DFT results

orthorhombic Rh₅Ge₃ [Pbam, #55], (100) slab, 13.5 Å thin film / r²SCAN / theoretical band gap Eg 0.0 eV [expt.: bulk Rh5Ge3 (Pbam): band gap = 0 eV (a metal, no gap)]
orthorhombic ordered Cs₀.₅Rb₀.₅NaSe₀.₅S₀.₅ [Imm2, #44] / LDA / hole conductivity effective mass (directional harmonic mean) 1.148 mₑ
CsCl-type PdIn, indium-site ruthenium, site fraction 1/16 / r²SCAN / lattice parameter along the a axis 3.256 Å / ⟨dNN⟩ (dopant site, 8-fold coordination) 2.913 Å / change in cell volume per atom -1.075 %
hexagonal TaCrGaC [P6̄m2, #187], neutral hydrogen interstitial defect, 32-atom supercell / GAM / electronic DOS in a window of about ±0.4 eV centered on the Fermi energy 0.486 states/eV per atom / spin polarization near the Fermi level 24.27 % / net spin magnetisation per cell 14.55 Bohr magnetons / largest local magnetic moment (spin contribution) 2.009 Bohr magnetons
hexagonal WNi₂ [P6/mmm, #191] / r²SCAN / bulk modulus K 278 GPa
NiAg2Zn5 [I4/mmm] / r²SCAN / atomic volume 14 Å³/atom
tetragonal TiNbSn₄ [I4/mcm, #140], neutral niobium-on-tin antisite, pure-element reservoirs, 24-atom supercell / r2SCAN+rVV10 (remark: doubtful: it includes the strain energy of another functional's geometry) / E_f 1.2 eV
hexagonal PdAu₃Cu₂In₃ [P6̄2m, #189] / GGA-PBEsol / electronic DOS in a window of about ±0.4 eV centered on the Fermi energy 0.315 states/eV per atom
Zr2GaC [R3m], (11-20) surface, 9.9 Å film / r²SCAN / electronic DOS in a window of about ±0.2 eV centered on the Fermi energy 0.568 states/eV per atom
tetragonal La₃Sn₄Bi [I4/mcm, #140] / optPBE-vdW / electronic DOS in a window of about ±0.4 eV centered on the Fermi energy 0.601 states/eV per atom
tetragonal La₂Zn₇Ga [P4̄m2, #115], neutral zinc vacancy (site 4 of 5), 30-atom supercell / GGA-PBEsol / electronic DOS in a window of about ±0.4 eV centered on the Fermi energy 0.645 states/eV per atom
NbW5Mo2 [C2/m], neutral Mo vacancy, 24-atom cell / r²SCAN / electronic DOS in a window of about ±0.4 eV centered on the Fermi energy 0.546 states/eV per atom
Sr2Ag2ZrSe4S [Cm] / HSE / crystal density 5.529 g/cm³ / mean distance to the closest neighbouring atom 2.734 Å / lattice parameter along the a axis 13.44 Å / b lattice parameter 4.005 Å / length of lattice vector c 10.67 Å / conventional-cell β 119.8 deg
rhombohedral ordered Y₂AgIn₀.₅Ga₀.₅ [R3̄m, #166], (112̄0) slab, 7.7 Å thin film / LDA (remark: doubtful: it includes the strain energy of another functional's geometry) / surface formation energy 1.2 J m⁻²
monoclinic In₅N₂P₃ [Cm, #8], neutral indium vacancy (site 2 of 5), 30-atom supercell / GGA-PBEsol / theoretical gap between the highest occupied and lowest unoccupied levels 0.000 eV
Nb2IrSi2 [P4/mbm] / r2SCAN+SOC / electronic DOS in a window of about ±0.2 eV centered on the Fermi energy 0.800 states/eV per atom